Simulation summary

When Ca2ZnCdAsP (Pm, no. 6) is calculated with HSE06 hybrid DFT, the enthalpy of mixing ΔH_mix from the P2/m end members Ca2ZnCdP2 and Ca2ZnCdAs2 is 3.236 meV/atom.

When Ca4Zn2Cd2AsP3 (Pm, no. 6) is calculated with r2SCAN meta-GGA, the enthalpy of mixing ΔH_mix from the P2/m end members Ca2ZnCdP2 and Ca2ZnCdAs2 is 0.276 meV/atom.